crystal  symmetry  case  functional  remark  result
CdHgZn<sub>2</sub>Sn<sub>4</sub>Sb<sub>8</sub>  C2, monoclinic  -  LDA  -  DOS near E<sub>F</sub> (about ±0.4 eV) 0.199 states/eV per atom
chalcopyrite AgGaS2  I-42d  P substituting for Ag, 1 in 10  PBEsol  -  substitutional energy 2.43 eV
Sn<sub>4</sub>GeSe<sub>10</sub>  C2/m, monoclinic  nanosheet, thickness 1 layer  rVV10  -  calculated E<sub>gap</sub> 0.36 eV
Mg<sub>3</sub>Y<sub>3</sub>CuGe<sub>2</sub>  P-62m, hexagonal  (10-10)-oriented surface, 18.6 Å slab  HSE06  -  calculated E<sub>gap</sub> 0.00 eV
LaBiO<sub>2</sub>Se  P2<sub>1</sub>/m, monoclinic  (010)-oriented surface, 6.1 Å slab  mTASK  -  electron affinity (EA) 0.95 eV
Pd3NiGe4  Pm  neutral Pd vacancy (site 2 of 3), 32-atom cell, from the pure elements  HSE06  doubtful: it includes the strain energy of another functional's geometry  formation energy 1.90 eV
CrGa3  P42/mnm  neutral Ga-on-Cr antisite, 32-atom cell  r2SCAN+rVV10  -  calculated HOMO-LUMO gap 0.000 eV
HfZr<sub>3</sub>Ir<sub>4</sub>Ni<sub>4</sub>  Cm, monoclinic  -  PBEsol  -  E<sub>f</sub> -0.63 eV/atom
Al<sub>2</sub>B<sub>2</sub>P<sub>3</sub>Sb  R3m, rhombohedral  -  HSE06  -  electron band mass 0.36 m_0
Sn<sub>4</sub>SiGe<sub>5</sub>  Cm, monoclinic  Si<sub>Ge</sub><sup>0</sup> (site 3 of 5), calculated in a cell of 30 atoms  HSE06  -  DOS near E<sub>F</sub> (about ±0.4 eV) 0.031 states/eV per atom
In<sub>4</sub>GaP<sub>5</sub>  I-4m2, tetragonal  (100)-oriented surface, 8.2 Å slab  vdW-DF2  -  electron affinity (EA) 4.43 eV
Ir<sub>4</sub>Rh<sub>5</sub>Ni  P4/mmm, tetragonal  (110)-oriented surface, 5.7 Å slab  r²SCAN  -  ⟨d<sub>NN</sub>⟩ 2.598 Å; slab thickness d between the centres of the outermost atoms 3.704 Å; separation of the closest pair of atoms 2.469 Å
KMgTlSiTe<sub>4</sub>  I222, orthorhombic  Br<sub>Te</sub>, 1 out of 16  HSE06  -  calculated largest spacing between adjacent energy levels near the Fermi level 1.092 eV; calculated HOMO-LUMO gap 1.092 eV; total magnetization of the cell 1 μ_B; max. atomic spin moment m<sub>s</sub> 0.314 μ_B
InSbSnS  R3m, rhombohedral  Mg<sub>In</sub>, 1 out of 8  r²SCAN  -  lattice parameter a 4.770 Å; lattice constant c 18.83 Å; doped-site bond distance d<sub>avg</sub>, averaged over the 4 nearest neighbours 2.739 Å; relative change in volume per atom 0.118 %
AgSn<sub>2</sub>As<sub>3</sub>  Cc, monoclinic  (010)-oriented surface, 12.8 Å slab  PET-OMat-S (machine-learned potential)  -  γ<sub>surf</sub> 0.41 J/m^2
Co<sub>5</sub>NiSe<sub>8</sub>  I-4m2, tetragonal  -  LDA  -  DOS near E<sub>F</sub> (about ±0.4 eV) 0.665 states/eV per atom
SrCdSbBr  R-3m, rhombohedral  H<sub>i</sub><sup>0</sup>, calculated in a cell of 32 atoms  rev-vdW-DF2  doubtful: the moment doesn't fit the electron count, so bands are partly filled on this k-mesh  total magnetization of the cell 0.781 μ_B; max. atomic spin moment m<sub>s</sub> 0.103 μ_B
stannite Cu<sub>2</sub>HgGeS<sub>4</sub>  I-42m, tetragonal  Mo<sub>Hg</sub>, 1 out of 4  LDA+U  doubtful: the moment doesn't fit the electron count, so bands are partly filled on this k-mesh  total magnetization of the cell 1.779 μ_B; max. atomic spin moment m<sub>s</sub> 0.906 μ_B
1T-NbS<sub>2</sub>  -  -  LDA  -  DOS near E<sub>F</sub> (about ±0.4 eV) 0.531 states/eV per atom
Ba<sub>2</sub>Al  I4/mmm, tetragonal  Hg<sub>Al</sub>, 1 out of 9  SOGGA11  doubtful: it relaxed to a cell whose proportions differ from the given one's by over 8%  substitutional energy -0.55 eV
Fe5Ga  Cmmm  (100) surface, 7.8 Å film  PBEsol  -  γ<sub>surf</sub> 2.56 J/m^2
SrMg2In6  Immm  (100) surface, 6.7 Å film  HSE06  -  calculated E<sub>gap</sub> 0.00 eV
YPd<sub>4</sub>Au<sub>3</sub>  Pmma, orthorhombic  Cd<sub>Pd</sub> (site 1 of 2), 1 out of 16  PBEsol  -  lattice parameter a 9.257 Å; b lattice parameter 5.902 Å; lattice constant c 4.911 Å; doped-site bond distance d<sub>avg</sub>, averaged over the 12 nearest neighbours 2.897 Å; relative change in volume per atom 0.943 %
famatinite Cu3SbS4  I-42m  Co substituting for Sb, 1 in 4  PBEsol  doubtful  total magnetization of the cell 0.566 μ_B